Crystal & System & Method & Remark & Result \\
\hline
aluminum interstitial in amorphous InGaZnO$_4$ & charge state +3, averaged over cells & r2SCAN & a learned potential made the glass & Bader charge of Al (at the transition state of migration) 2.57 e; net spin moment (at the transition state of migration) 0 μB; distance from Al to its nearest atom (at the transition state of migration) 1.75 Å; strain energy of the glass (at the transition state of migration) 7.52 eV \\
monoclinic ZrO$_2$ & O$_{\mathrm{i}}$ defect, charge -1, spin 1/2, about C1 symmetry, nucleus: O with 2 O at 2.04 to 2.32 Å and 3 Zr at 2.11 to 2.36 Å, part of the defect and with the most spin & r2SCAN on HSE06 geometries & this charge is never the stable one & quadrupole coupling eQVzz/h of ¹⁷O -8.05 MHz; net spin on the atom (in its Voronoi cell) 0.574 electrons \\